Computed values

r2SCAN run on Pd₂Si (palladium silicide) [P6̄2m, no. 189], bound Cl–vacancy pair, with the vacancy on the Si site,, energetically preferred site on the Si sublattice (remark: not checked against measurements) finished: log10 of the vacancies per host atom needed to trap half of the Cl (100 °C) = -32.7, log10 of the vacancies per host atom needed to trap half of the Cl (400 °C) = -18.4, log10 of the vacancies per host atom needed to trap half of the Cl (800 °C) = -11.7
r2SCAN on r2SCAN+rVV10 geometries run on slab model of the monoclinic HfO₂ (1̄11) surface (P21/c, free-standing, 6 cation layers), Mg-doped in the first subsurface cation layer, 1 Mg on Hf sites and 1 oxygen vacancy per 44 Å², unpassivated (remark: not checked against measurements; includes a move of the O vacancy to the surface) finished: solution energy (taking up rock-salt MgO and giving off monoclinic HfO2) = 1.377 eV per Mg, change on doping in the vacuum-level step (face near the dopants minus far face) = -0.76 eV
HSE06 on r2SCAN geometries run on InP (indium phosphide) [F4̄3m, no. 216], Se_P at the P core of the 30° Shockley partial dislocation, Burgers vector 1/6⟨112⟩, line along ⟨110⟩, glide plane (111), core structure: glide set, with its core atoms paired along the line, one defect per 16.7 Å of line (remark: not checked against measurements) finished: most stable charge state (at the core, Fermi level at mid-gap) = 1 e, most stable charge state (in the bulk, Fermi level at mid-gap) = 1 e
r2SCAN+rVV10 run on clean (110) facet of InAs, etch step *AsH + HF(g) → F (on 1 In) + *AsH-H (HF splitting its H-F bond; once the site has reacted with 1 HF), in-plane cell area of 1.57 nm² (remark: the saddle covers only a later part of the step) finished: zero-point correction to the activation barrier (from the adsorbed state) = -0.07 eV, zero-point correction to the transition-state energy (relative to the separated reactants) = -0.04 eV
r2SCAN run on monoclinic hafnium oxide, Y–Ta defect pair (Y_Hf–Ta_Hf), charge 0, atom: Y with 7 O at 2.16 to 2.33 Å, part of the defect finished: Bader charge of Y (ground state) = 2.23 e
HSE06 on r2SCAN geometries run on amorphous In-Ga-Zn oxide (In:Ga:Zn = 1:1:2), O atom (bonded to 1 Ga and 3 Zn; 2.67 Å from the defect) at an O vacancy (charge +2; the missing O was bonded to 4 Zn; nearest metals Zn at 1.9 Å, Zn at 2.2 Å, Zn at 2.4 Å, Zn at 2.7 Å and Zn at 2.9 Å) (remark: such values missed their lab check; a learned potential made the glass) finished: quadrupole coupling C_Q of ¹⁷O = -2.92 MHz
r2SCAN+rVV10 run on 1L SnSiSSe (SnS-type, top Si/S, bottom Sn/Se), clamped-lattice coherent switching, path coordinate s taken over all atoms (remark: not checked against measurements) finished: polar displacement of the metals along the armchair axis at s = 0.29 Å = 0.56 Å, polar displacement of the metals along the armchair axis at s = 0.61 Å = 0.34 Å, polar displacement of the metals along the armchair axis at s = 0.91 Å = 0.21 Å, polar displacement of the metals along the armchair axis at s = 1.22 Å = 0.22 Å, polar displacement of the metals along the armchair axis at s = 1.58 Å = 0.09 Å, polar displacement of the metals along the armchair axis at s = 1.94 Å = -0.15 Å
r2SCAN with semicore states run on In₂O₃ in the amorphous phase, O atom (bonded to 3 In at 2.08 to 2.17 Å), pristine, quenched model 6 (remark: such values missed their lab check; a learned potential made the glass) finished: quadrupole coupling C_Q of ¹⁷O = 3.83 MHz
r2SCAN run on amorphous Ga-Zn oxide (Ga:Zn = 5:1), Ga atom (bonded to 5 O; 3.47 Å from the defect) at an O vacancy holding two H (charge +2; as one H on metal and a hydroxyl; the missing O was bonded to 3 Ga; nearest metals Ga at 1.8 Å, Ga at 2.0 Å, Ga at 2.2 Å, Ga at 3.1 Å and Zn at 3.6 Å) (remark: not checked against measurements; a learned potential made the glass; without the cell's charged background, about 0.2 eV higher per unit of positive charge; with the core hole its sign may differ) finished: initial-state Ga 1s binding-energy shift (relative to its element's mean in the defect-free film) = -0.11 eV, initial-state Ga 1s binding-energy shift (relative to the same atom without the defect) = 0.02 eV
r2SCAN+rVV10 run on fluorinated α-Al2O3(0001), with 15.3 F per nm², ligand transfer F* + SiBr4 → Br* + SiFBr3, which hands Br to a top Al atom (originally bonded to 3 O and 3 F), 1.37 nm² cell (remark: this method missed its lab check on barriers; a higher saddle may lie on the way; a surface atom is also pulled from its site) finished: activation barrier (from the adsorbed state) = 3.20 eV, transition-state energy (relative to the separated reactants) = 2.84 eV, reverse barrier (from the adsorbed products) = 0.92 eV, overall barrier (largest rise from any state to a later one, desorption included) = 3.20 eV
r2SCAN run on O vacancy with added 2 H near the interface of SiO2 on the polar faces of 4H-SiC, 3.1 Å deep in amorphous SiO₂ measured from interface 1, SiO₂ on the (0001) Si face of 4H-SiC (remark: one site in one model; its depth differs with its charge; not checked against measurements) finished: passivation reaction energy (negative if exothermic) exchanging atoms with H2 molecules (Fermi level at mid-gap of 4H-SiC) = -1.39 eV
HSE06 run on zinc-blende gallium phosphide, H–Mg defect pair (Hᵢ–Mg_Ga), charge -1, spin 1/2, about Cs symmetry, nucleus: Mg with 1 H at 2.13 Å and 4 P at 2.44 to 2.49 Å, part of the defect, 3.92 Å from the atom with the most spin (remark: this charge is never the stable one; the isotropic part lacks core polarization) finished: principal ²⁵Mg hyperfine value (smallest in size) = -6.43 MHz, principal ²⁵Mg hyperfine value (middle in size) = -6.43 MHz, principal ²⁵Mg hyperfine value (largest in size) = -7.94 MHz
LAK on r2SCAN geometries run on F-43m phase of SiGe with Mg-for-Si substitution at 6.25% of the Si positions (doping level 1.5×10²¹ cm⁻³), ordered alloy phase, periodic dopants in the neutral charge state, undoped r2SCAN lattice vectors, spin-orbit effects omitted (remark: not checked against measurements) finished: energy of the conduction valley at L relative to the band edge (undoped host) = 0.450 eV
r2SCAN run on substitutional niobium on an iridium site in a-Ir₄₅Ta₅₅, site-averaged (remark: not checked against measurements; a learned potential made the glass; only 2 sites gave a value) finished: substitution energy (against bulk Nb and bulk Ir) = 1.09 eV
rev-vdW-DF2 run on β-Si3N4(0001) with 6.0 NH2 and 6.0 NH per nm², band of the bend of CH bonded to two C and Ru (the 5th highest in wavenumber of 7 such; one mode per cell) at the reacting site after the step Ru(chd)(CO)3 → Ru(chd)(CO)2* + CO (chd = 1,3-cyclohexadiene), 1.5 nm² cell (remark: not checked against measurements; the product may have lower forms) finished: infrared intensity (per cell, field normal to the surface) = 0.3 km/mol
r2SCAN+rVV10 run on OH-terminated α-cristobalite SiO₂(101) bearing 4.9 single Si–OH groups per square nanometer, O atom (in CH3O3Zn; bonded to C, O and Zn) of the adsorbed product of the step O-ZnMe* + O3 → O-Zn(OOOMe)* (earlier: ZnMe2 binds at O-H and loses Me as CH4), adsorbed at a surface density of 0.61 × 10¹⁴ per cm² (remark: the product may have lower forms) finished: bond length O-C = 1.43 Å, bond length O-O = 1.46 Å, bond length O-Zn = 2.24 Å, height above the adsorbate-free surface's top heavy atom = 2.7 Å